Calculated properties

Compound; Case; Theory; Remark; Result
near-interfacial oxygen vacancy in the HfO₂/Ge(001) system; 1.1 Å into the amorphous HfO2 from interface 2, the lower (001) face of Ge against HfO2, at a site bonded to 1 Ge + 1 Hf; DFT-HSE06; "one site in one model; this method missed its lab check"; A_iso(73Ge) of the atom with the highest spin population, q = -1 -5.7 MHz
Ge monovacancy near the interface between SiO₂ and Ge(001); 0.8 Å into the Ge from interface 1, at a site bonded to 2 Ge + 2 O; DFT-HSE06; "one site in one model; the carrier is trapped on other atoms nearby; this method missed its lab check"; A_iso(73Ge) of the atom with the highest spin population, q = -1 -228.5 MHz
a Ge vacancy near the interface of SiO2 on Si0.5Ge0.5(001) strained to Si; 2.1 Å into the Si0.5Ge0.5 from interface 1, at a site bonded to 2 Ge + 2 Si; DFT-HSE06; "one site in one model; the defect moves or rebonds away from this site; the carrier is trapped on other atoms nearby; its rebonding leaves an atom further out short of a bond; this method missed its lab check"; A_iso(73Ge) of the atom with the highest spin population, q = -1 -131.3 MHz
V_Ge near the interface of HfO₂ over SiO₂ on Si₀.₇₅Ge₀.₂₅(001) biaxially strained to Si; 1.7 Å from interface 4 on the Si₀.₇₅Ge₀.₂₅ side, lower Si₀.₇₅Ge₀.₂₅ (001) abutting SiO₂, 4×Si coordination; DFT-HSE06; "one site in one model; the defect moves or rebonds away from this site; this method missed its lab check"; A_iso(73Ge) of the atom with the highest spin population, q = +1 -101.9 MHz
interstitial H near the Al₂O₃/Ge(001) interface; 2.2 Å into the amorphous Al2O3 from interface 2, the lower (001) face of Ge against Al2O3, bonded to 1 O at charge +1, bonded to 1 O at charge -1; DFT-HSE06; "one site in one model; the H stays a proton, with its electrons on the stack's own atoms; this method missed its lab check"; A_iso(73Ge) of the atom with the highest spin population, q = 0 -259.6 MHz
interstitial O near the GeO₂/Ge(001) interface; bonded to 2 Ge (charge 0) or 2 Ge (charge -2), 1.2 Å into Ge from interface 1; DFT-HSE06; "one site in one model; its rebonding leaves an atom further out short of a bond; its depth differs with its charge; this method missed its lab check"; A_iso(73Ge) of the atom with the highest spin population, q = -1 -251.6 MHz